[PW6B95-D3(BJ) on a saddle from the learned potential OrbMol-v2] the gas-phase oxidative addition MoI4 + Si2H6 → Mo(SiH3)2I4 (remark: not checked against measurements; DFT didn't confirm this saddle): ΔE_el(separated reactants → TS) for step 2 of 2 on the singlet potential energy surface = 63.5 kJ mol⁻¹
[PW6B95-D3(BJ) on a saddle from the learned potential OrbMol-v2] ligand-exchange pathway from MoH2Cl3 + SiH4 to MoH3Cl2 + SiH3Cl in the gas phase (remark: not checked against measurements; DFT didn't confirm this saddle): doublet transition-state energy without ZPE, relative to the free reactants = 46.0 kJ mol⁻¹
[PBE0-D3(BJ) on a saddle from the learned potential OrbMol-v2] the gas-phase abstraction SiCl(CH3)3 + F → SiCl(CH2)(CH3)2 + HF (remark: not checked against measurements; DFT didn't confirm this saddle): doublet transition-state energy without ZPE, relative to the free reactants = -3.0 kJ mol⁻¹
[ωB97M-V on a saddle from the learned potential OrbMol-v2] the gas-phase protolysis Nb(OH)3Cl2 + H2O → Nb(OH)4Cl + HCl (remark: not checked against measurements; DFT didn't confirm this saddle): ΔE_el(separated reactants → TS) for step 2 of 2 on the singlet potential energy surface = -4.5 kJ mol⁻¹